Computed values

formula & symmetry & system & theory & volume [Å³ per atom] \\
\hline
PdPbBi & I4mm, No. 107 & under biaxial strain of +0.5% in the (001) plane & optB88-vdW & 27 \\
GaAl$_{2}$ & I4/mmm, No. 139 & - & PET-OMAD-S (machine-learned potential) & 16 \\
NaNiHf$_{2}$F$_{11}$ & C2/m, No. 12 & - & PBE+U & 14 \\
ordered In$_{0.4}$Sc$_{0.2}$Al$_{0.4}$N & R3m, No. 160 & - & PBEsol & 13 \\
Sn$_{3}$SO$_{6}$ & P2$_{1}$/m, No. 11 & - & LDA & 15 \\
Al12P6As3BiSb2 & P1 & - & PBEsol & 23 \\
FeCoB$_{2}$ & Pmn2$_{1}$, No. 31 & ε_[010] = -1.5%, uniaxial & PBEsol & 8 \\
K2LiGdCl6 & Fm-3m & - & PBE+U & 28 \\